According to r2SCAN+rVV10, the reaction MoCl5 → MoCl4* + Cl* at a full inhibitor layer of 1,2,4-triazole (bound by triazole → C2H2N3* + ½ H2; 5.6 per nm²) on bare TiN(100) (1.78 nm² cell) (remark: its electronic state is in doubt) has a transition-state Bader charge of the reacting Ti atom of 1.99 e, a transition-state Bader charge of the reacting Mo atom of 1.98 e and a transition-state Bader charge of the reacting Cl atom of -0.68 e.